| Compound | Case | Method | Remark | Result |
|---|---|---|---|---|
| the aqueous equilibrium [Bi(H2O)8]³⁺ + C4H4O6²⁻ ⇌ [Bi(C4H4O6)(H2O)5]⁺ + 3 H2O | ligand, in any protonation state: L-tartrate | LC-ωPBE-D3(BJ)/SMD//B3LYP-D4 with no outer waters | the same calculation in ωB97M-V/SMD missed its lab check; the method's mean absolute error on like measurements is 8.8 log units | binding constant expressed as log10 K at 25 °C 17.9 |
| reaction [Al(H2O)6]³⁺ + Cl⁻ ⇌ [AlCl(H2O)5]²⁺ + H2O in aqueous solution | - | ωB97M-V/SMD//B3LYP-D4 with 12 explicit outer waters | this method missed its lab check; the method's mean absolute error on like measurements is 1.8 log units | binding constant expressed as log10 K at 25 °C -4.2; standard reaction free energy ΔG° at 25 °C 24.0 kJ/mol |
| the aqueous equilibrium [Co(NH3)2(H2O)4]²⁺ + NH3 ⇌ [Co(NH3)3(H2O)3]²⁺ + H2O | - | PBE0-D3(BJ)/SMD//B3LYP-D4 with no outer waters | the same calculation in ωB97M-V/SMD missed its lab check; the method's mean absolute error on like measurements is 8.8 log units | binding constant expressed as log10 K at 25 °C 4.3 |
| aqueous equilibrium [TiF6]²⁻ + F⁻ ⇌ [TiF7]³⁻ | - | ωB97M-V/C-PCM//B3LYP-D4 with no outer waters | the same calculation in ωB97M-V/SMD missed its lab check | binding constant expressed as log10 K at 25 °C -19.1 |
| the aqueous equilibrium [Cu(H2O)6]²⁺ + C3H4N2 ⇌ [Cu(C3H4N2)(H2O)5]²⁺ + H2O | ligand, in any protonation state: pyrazole | ωB97M-V/SMD//B3LYP-D4 with 12 explicit outer waters | this method missed its lab check; the method's mean absolute error on like measurements is 1.8 log units | binding constant expressed as log10 K at 25 °C 4.4; standard reaction free energy ΔG° at 25 °C -25.0 kJ/mol |
| the aqueous equilibrium [Sc(H2O)7]³⁺ + C2H4O7P2⁴⁻ ⇌ [Sc(C2H5O7P2)(OH)(H2O)3]⁻ + 3 H2O | ligand, in any protonation state: 1-hydroxyethane-1,1-diphosphonate | LC-ωPBE-D3(BJ)/SMD//B3LYP-D4 with no outer waters | the same calculation in ωB97M-V/SMD missed its lab check; the method's mean absolute error on like measurements is 8.8 log units | binding constant expressed as log10 K at 25 °C 49.5 |
| the aqueous equilibrium [Ru(NH3)2(H2O)4]²⁺ + NH3 ⇌ [Ru(NH3)3(H2O)3]²⁺ + H2O | - | ωB97M-V/SMD//B3LYP-D4 with 12 explicit outer waters plus a DLPNO-CCSD(T) correction found without them | the same calculation in ωB97M-V/SMD missed its lab check; the method's mean absolute error on like measurements is 2.3 log units | binding constant expressed as log10 K at 25 °C 6.6 |
| aqueous equilibrium [Cu(H2O)4]⁺ + C6H6NO6³⁻ ⇌ [Cu(C6H6NO6)(H2O)]²⁻ + 3 H2O | ligand, in any protonation state: nitrilotriacetate | ωB97M-V/C-PCM//B3LYP-D4 with no outer waters | the same calculation in ωB97M-V/SMD missed its lab check | binding constant expressed as log10 K at 25 °C 22.4 |
| formation of [Cu(H$_{2}$PO$_{4}$)(H$_{2}$O)$_{4}$]⁺ from [Cu(H$_{2}$O)$_{6}$]²⁺ and H$_{2}$PO$_{4}$⁻ with release of 2 H$_{2}$O in aqueous solution | ligand, in any protonation state: phosphate | ωB97M-V/SMD//B3LYP-D4 with 12 explicit outer waters | this method missed its lab check; the method's mean absolute error on like measurements is 1.8 log units | binding constant expressed as log10 K at 25 °C 0.7; standard reaction free energy ΔG° at 25 °C -3.7 kJ/mol |
| solution-phase equilibrium C$_{2}$H$_{7}$NO + [Pt(H$_{2}$O)$_{4}$]²⁺ ⇌ [Pt(C$_{2}$H$_{7}$NO)(H$_{2}$O)$_{2}$]²⁺ + 2 H$_{2}$O (solvent: water) | ligand, in any protonation state: ethanolamine | r²SCAN-D4/SMD//B3LYP-D4 with 12 explicit outer waters | the same calculation in ωB97M-V/SMD missed its lab check; the method's mean absolute error on like measurements is 1.9 log units | binding constant expressed as log10 K at 25 °C 14.3 |
| formation of [Co(C$_{3}$H$_{6}$NO$_{3}$)(H$_{2}$O)$_{4}$]⁺ from [Co(H$_{2}$O)$_{6}$]²⁺ and C$_{3}$H$_{6}$NO$_{3}$⁻ with release of 2 H$_{2}$O in aqueous solution | ligand, in any protonation state: L-serinate | PBE0-D3(BJ)/SMD//B3LYP-D4 with 12 explicit outer waters | the same calculation in ωB97M-V/SMD missed its lab check; the method's mean absolute error on like measurements is 2.2 log units | binding constant expressed as log10 K at 25 °C 11.0 |
| the aqueous equilibrium [Ba(H2O)9]²⁺ + C5H7O2⁻ ⇌ [Ba(C5H7O2)(H2O)6]⁺ + 3 H2O | ligand, in any protonation state: acetylacetonate | r²SCAN-D4/SMD//B3LYP-D4 with 12 explicit outer waters | the same calculation in ωB97M-V/SMD missed its lab check; the method's mean absolute error on like measurements is 1.9 log units | binding constant expressed as log10 K at 25 °C 2.4 |
| ligand substitution [Zn(H$_{2}$O)$_{6}$]²⁺ + SO$_{4}$²⁻ ⇄ [Zn(SO$_{4}$)(H$_{2}$O)$_{5}$]⁰ + H$_{2}$O in aqueous medium | ligand, in any protonation state: sulfate | ωB97M-V/SMD//B3LYP-D4 with no outer waters | this method missed its lab check; the method's mean absolute error on like measurements is 8.1 log units | binding constant expressed as log10 K at 25 °C 9.4; standard reaction free energy ΔG° at 25 °C -53.7 kJ/mol |
| aqueous-phase ligand substitution [Cu(H$_{2}$O)$_{6}$]²⁺ + C$_{5}$H$_{7}$NO$_{4}$²⁻ → [Cu(C$_{5}$H$_{7}$NO$_{4}$)(H$_{2}$O)$_{3}$] + 3 H$_{2}$O | ligand, in any protonation state: L-glutamate | r²SCAN-D4/SMD//B3LYP-D4 with no outer waters | the same calculation in ωB97M-V/SMD missed its lab check; the method's mean absolute error on like measurements is 8.8 log units | binding constant expressed as log10 K at 25 °C 26.1 |
| HO$_{2}$⁻ binding to [Zn(HO$_{2}$)(H$_{2}$O)$_{5}$]⁺ in water to give [Zn(HO$_{2}$)$_{2}$(H$_{2}$O)$_{3}$] with release of 2 H$_{2}$O | ligand, in any protonation state: peroxide | PBE0-D3(BJ)/SMD//B3LYP-D4 with 12 explicit outer waters | the same calculation in ωB97M-V/SMD missed its lab check; the method's mean absolute error on like measurements is 2.2 log units | binding constant expressed as log10 K at 25 °C 2.7 |
| the aqueous equilibrium [Mn(H2O)6]²⁺ + C6H4O2²⁻ ⇌ [Mn(C6H4O2)(H2O)4] + 2 H2O | ligand, in any protonation state: catecholate | ωB97M-V/SMD//B3LYP-D4 with 12 explicit outer waters | this method missed its lab check; the method's mean absolute error on like measurements is 1.8 log units | binding constant expressed as log10 K at 25 °C 11.9; standard reaction free energy ΔG° at 25 °C -68.1 kJ/mol |